DFT results

At the r2SCAN level, MnSi on Si(111), with segregated Mg shows an interface energy of 1.06 J/m^2.
At the r2SCAN level, a MoN/H-terminated diamond(001) Schottky contact shows an interface energy of 0.70 J/m^2.
At the r2SCAN level, the 197Au Mössbauer spectrum of Sc$_2$AuAs [Cmcm, No. 63] shows an Au Mössbauer ΔE$_Q$ of -3.95 mm/s, an Au-site V$_{zz}$ of -36.9 ×10²¹ V/m² and a (V$_{xx}$ − V$_{yy}$)/V$_{zz}$ at the Au site of 0.23.
According to r2SCAN, RbCoUS$_3$ [Cmcm, No. 63] has a Fermi-level DOS projected onto Co 3d orbitals (per eV per Co atom) of 0.18, a Fermi-level DOS projected onto U 6d orbitals (per eV per U atom) of 0.12, a Fermi-level DOS projected onto U 5f orbitals (per eV per U atom) of 1.06 and a Fermi-level DOS projected onto S 3p orbitals (per eV per S atom) of 0.044.
At the r2SCAN+rVV10 level, Ba$_4$PdN [C2/m, No. 12] shows a N(E$_F$) of 0.46 per eV per atom and a γ$_{band}$ of 6.48 mJ/(mol K²).
At the r2SCAN with HSE06 band edges level, N replacing C (N$_\text{C}$) in 4H-SiC [P6$_3$mc, No. 186] (Wyckoff site 2b, x = 1/3, y = 2/3, z = 0.44) (remark: further charges may be stable) shows a charge-state transition level (+1/0) referenced to the VBM of 3.09 eV. As measured, SiC (4H, P63mc) has a defect level below the conduction band of 40 meV (single crystal, for N, donor, hexagonal site, Nd 1.9e17 cm-3, photoconductivity onset).
At the r2SCAN+rVV10 level, the 189Os Mössbauer spectrum of La6Os2PtBr3 [C2/m] shows a signed quadrupole coupling constant (QCC) of Os of -12.47 mm/s, an Os-site V$_{zz}$ of -17.5 ×10²¹ V/m² and a (V$_{xx}$ − V$_{yy}$)/V$_{zz}$ at the Os site of 0.01.
According to HSE06 + spin-orbit coupling, holes in Lu2Ge2O7 [C2/m] has a Seebeck coefficient at 300 K and a carrier concentration of 1e+18 cm⁻³ of 708 μV K⁻¹, a Seebeck coefficient at 300 K and a carrier concentration of 1e+19 cm⁻³ of 509 μV K⁻¹, a Seebeck coefficient at 300 K and a carrier concentration of 1e+20 cm⁻³ of 313 μV K⁻¹ and a Seebeck coefficient at 300 K and a carrier concentration of 1e+21 cm⁻³ of 140 μV K⁻¹.
According to r2SCAN + spin-orbit coupling, ZrNiRu$_2$B [P4/mmm, No. 123] has a MAE density of 0.029 MJ/m³ and a magneto-crystalline anisotropy energy E$_{MCA}$ of 0.0039 meV per magnetic atom.
At the r2SCAN+U+rVV10 shifted to the HSE06 gap level, NiMn$_2$O$_8$ [P$\bar{3}$, No. 147] shows a direct optical absorption onset E$_{onset}$ at 10 μm⁻¹ of 2.74 eV.
At the r2SCAN level, HfPtAu$_2$ [Pmmn, No. 59] shows an Au-site V$_{zz}$ of -5.37 ×10²¹ V/m², a (V$_{xx}$ − V$_{yy}$)/V$_{zz}$ at the Au site of 0.27, a modulus of the gold nuclear quadrupole coupling e²Qq/h of 71.0 MHz and a frequency of the uppermost Au NQR line of 35.9 MHz.
According to r2SCAN, CrRuZn [I4mm] has a slowest spin-wave velocity v$_{sw}$ of 36 km s⁻¹.
At the r2SCAN + spin-orbit coupling level, Fe$_3$Pd$_4$Au [Pmma, No. 51] shows a MAE density of 0.12 MJ/m³, a magneto-crystalline anisotropy energy E$_{MCA}$ of 0.028 meV per magnetic atom, a μ₀H_K of 0.26 T, a magnetic hardness parameter √(K/(μ₀M_s²)) of 0.34 and a theoretical maximum energy product of 178 kJ/m³.
At the r2SCAN level, NiPt$_6$Zn$_5$ [Immm, No. 71] shows a Ni-site V$_{zz}$ of -4.49 ×10²¹ V/m², a (V$_{xx}$ − V$_{yy}$)/V$_{zz}$ at the Ni site of 0.92, a modulus of the nickel nuclear quadrupole coupling e²Qq/h of 17.6 MHz and a frequency of the uppermost Ni NQR line of 9.97 MHz.
According to r2SCAN+rVV10 shifted to the HSE06 gap, C16H20MnN8O6 [P-1] has a direct optical absorption onset E$_{onset}$ at 10 μm⁻¹ of 5.00 eV.
At the r2SCAN+rVV10 level, the 197Au Mössbauer spectrum of Cs$_6$Au$_2$OCl$_2$ [C2/m, No. 12] shows an Au Mössbauer ΔE$_Q$ of -0.28 mm/s, an Au-site V$_{zz}$ of -2.50 ×10²¹ V/m² and a (V$_{xx}$ − V$_{yy}$)/V$_{zz}$ at the Au site of 0.64.